Calculated properties

- PbSiC2 (R3m, #160): BLYP lowest optical phonon frequency at Γ (imaginary shown as negative) 138.8 cm^-1
- Co3Pt2Ni3 (P4mm, #99): PET-OMat-S (machine-learned potential) lowest optical phonon frequency at Γ (imaginary shown as negative) 100.3 cm^-1
- SrIr2 (Fd-3m, #227): PBEsol lowest optical phonon frequency at Γ (imaginary shown as negative) 28.41 cm^-1
- RbLaZr2S6 (P4/mmm, #123): SevenNet-l3i5 (machine-learned potential) lowest optical phonon frequency at Γ (imaginary shown as negative) -93.84 cm^-1